First-principles data

formula	space group	method	energy above hull [meV/atom]	cohesive energy [eV/atom]	density [g/cm³]
C8H20S2Si2	P-1	r²SCAN+rVV10	124	4.05	1.24